Simulation summary

aqueous [Ir(CH3N5)(OH)(H2O)4]²⁺, octahedral, singlet, ligand bound by 1 ring N, protonated at ring N; ligand, in any protonation state: 5-aminotetrazolate | ωB97M-V/SMD//B3LYP-D4 with no outer waters | Ir partial atomic charge (IAO): 1.32 e | intrinsic atomic orbital charge on the 5-aminotetrazolate ligand: 0.29 e | mean q_IAO per H₂O ligand: 0.22 e | net charge of the coordinated OH group in the intrinsic atomic orbital basis: -0.51 e | partial charge on the most positive H atom from intrinsic atomic orbital analysis: 0.452 e